DFT results

We ran PET-OMat-S (machine-learned potential) on C3Ge3Si2 in #25 and found that its atomic volume is 14 A^3/atom.
We ran r2SCAN+rVV10 on NiHgF6 in #148 and found that its average electron effective mass is 3.22 mₑ.
We ran optB88-vdW on TaPd5 in Cmmm (+0.8% biaxial strain in the (010) plane) and found that its DOS within ~0.2 eV of EF is 0.526 states/eV per atom.
When KLa2NbO6 in #12 ((001) in-plane biaxial strain of -1%) is calculated with PET-MAD-S 1.6 (machine-learned potential) (remark: without LO-TO splitting), the highest phonon wavenumber at q = 0 (without LO–TO splitting) is 760 1/cm.
We ran HISS+SOC on BaSrCu3O5 in #38 and found that its DOS within ~0.4 eV of EF is 0.207 states/eV per atom and its ΔE_mix vs. Cmmm Sr2Cu3O5 and Cmmm Ba2Cu3O5 is 14.52 meV/atom.
When Zr2TaNb5Se12 in #1 is calculated with DFT-PBEsol, the formation energy from the elements is -0.9 eV per atom.
When Ag2Na3H5 in C2/m is calculated with PET-MAD-S 1.6 (machine-learned potential) (remark: without LO-TO splitting), the highest phonon wavenumber at q = 0 (without LO–TO splitting) is 1461 1/cm.
We ran DFT (r2SCAN) on Zn4Se2STe in #121 and found that its average electron effective mass is 0.14 mₑ.
In experiments on Sn2S3 (orthorhombic, Pnma), the formation enthalpy is -263.6 kJ/mol (298 K). When Sn2S3 in #166 is calculated with SCAN+rVV10, the formation energy from the elements is -0.4 eV per atom.
When KAuGe2 in P4/mmm is calculated with optPBE-vdW, the calculated minimum direct band gap is 0.274 eV.
We ran hybrid DFT (HSE06) on NbPtGa in #216 (+2% strain applied along the [001] axis) and found that its calculated minimum direct band gap is 0.932 eV.
When K2NaLiSSe in #25 ((100) in-plane biaxial strain of -0.5%) is calculated with PET-MAD-S 1.6+D3(BJ) (machine-learned potential), the energy difference ΔE with respect to the unstrained lattice is 0.227 meV/atom and the half-trace of the in-plane stress tensor (compression negative) is -0.300 GPa.